formula, space group, functional, lowest optical phonon frequency at Γ (imaginary shown as negative) [cm-1]
In4GaAs2Sb3, R3m, PET-OMat-S (machine-learned potential), 25.13
Ga₅P₂As₃, Cm, MACE-MPA-0 (machine-learned potential), 73.51
NbMo₂, P-3m1, DFT-PBE, 198.0
In₂PSb, P3m1, DFT-PBE, 39.29
HfNiSi2, Pmn21, PET-OMat-S (machine-learned potential), 78.77
PtPdSi₂, Pmc2₁, DFT (LDA), 54.01
HfNb₃Ti₂C₆, C2/m, PET-OMat-S (machine-learned potential), 137.7
RuNi2Al3, Cmmm, PET-OMat-S (machine-learned potential), 150.4
CdHgSSe, P3m1, DFT (LDA), 27.59
Zn₂SeTe, P3m1, DFT-PBEsol, 41.64
Ti₂CrN₃, Immm, PET-OMat-S (machine-learned potential), 84.94
FeNi₂, P2/m, PET-OMat-S (machine-learned potential), 119.1